With r2SCAN, we obtain for Zr₂GaBi₂Sb in P-4m2 an elastic shear modulus of 61 GPa and a Young modulus of 149 GPa.

Calculations on WMoO6 in Pmn21 with r²SCAN+U+rVV10 yield a magnetic moment of 0.00 μB/atom.

With r2SCAN, we obtain for GdAg7HgSn3Te4Se8 in P1 (remark: the magnetic order is undecided) a magnetic moment of 0.29 μB/atom.

Calculations on W₇N₉ in P6₃/mcm (nonmagnetic calculation) with r2SCAN yield a mass per unit volume of 13.91 g/cc, an atomization energy per atom of 6.63 eV atom⁻¹ and a density of states at the Fermi level of 0.368 per eV per atom.